First-principles data

When VIr3 on AlN(000-1) is calculated with r²SCAN with HSE06 band edges (remark: this method failed its lab check), the electron barrier is 2.07 eV and the hole barrier is 3.53 eV. When Os(0001)/Li-ended LiAlO2(101) (γ-LiAlO2 type) is calculated with r²SCAN+rVV10 with HSE06 band edges, the electron barrier is 3.09 eV.